DFT results

HSE06+D3(BJ) run on W3TaS2Se6 (P3m1), Bi_S (site 2 of 2), substitution level 1/6 finished: density of states within about 0.4 eV of the Fermi level = 0.259 states/eV per atom
r²SCAN run on Zr6N7Br (R3), middle pair finished: shortest distance between the two Br atoms = 3.124 Å